Formula  Case  Functional  Remark  Core-level Hf 4f binding-energy shift (relative to the mean line inside the amorphous HfO2 without the defect) [eV]
bilayer of a-HfO2 on top of a-In2O3  Hf atom (bonded to 6 O at 2.03 to 2.36 Å; 3.1 Å from the defect's centre; 0.5 Å into the amorphous HfO2 from the interface) at an O vacancy with added N (charge +4; spin moment 1 μB; 0.3 Å into the amorphous In2O3 from the interface) in a stack  r2SCAN ΔSCF on HSE06 geometries  atoms' shifts narrowly missed their lab check; one small model of the interface; the mean of any spin-split line; includes a wider rearrangement of the stack; atoms move off their sites; the frozen core made Hf's shifts 21% too large in test molecules  0.55